Calculated properties

GGA-PBEsol predicts that Zn_Al (site 3 of 4) in GaAl2N2As (P3m1, no. 156) (sublattice concentration 1/16) (remark: doubtful) has a ΔE_sub of 1.02 eV.
TM predicts that Bi substituting for Sr in Sr2CuO3 (Immm) (1 in 10) (remark: doubtful: it includes the strain energy of another functional's geometry) has a ΔE_sub of 3.85 eV.
OFR2 gives As_Ge in GeSi5 (Pm, no. 6) (sublattice concentration 1/8) (remark: doubtful: it includes the strain energy of another functional's geometry) a ΔE_sub of 0.47 eV.
SG4 predicts that Be substituting for Sn in alpha-Sn (Fd-3m) (1 in 32) (remark: doubtful: it includes the strain energy of another functional's geometry) has a ΔE_sub of 0.95 eV.